Task: estimate the r2SCAN+U result for PbNi₂F₉ in C2.
Answer: energy above hull 59 meV/atom, density 5.45 g/cm³ and formation energy with spin-orbit coupling -1.992 eV/atom